Calculations on rhombohedral AgMn12Se12At [R3, No. 146] with HSE06 yield a largest atomic magnetic moment of 4.40 Bohr magnetons and a volume magnetization μ0M of 0.00 T.

With r²SCAN, we obtain for orthorhombic V17Si40 [C222, No. 21] (remark: the magnetic order is undecided) a net magnetic moment μ of 0.0 μB per atom.

Calculations on a (201)-oriented surface of monoclinic Tl2WO4 [C2/m, No. 12] with r2SCAN+rVV10 yield a surface energy per unit area of 0.3 J m⁻².

Calculations on tetragonal Y4Te4I [I4/m, No. 87] (compare: mixture) with PBEsol yield a GGA-PBEsol atomic volume of 30.27 Å³/atom and an energy of formation ΔEf (GGA-PBEsol) of -1.395 eV/atom.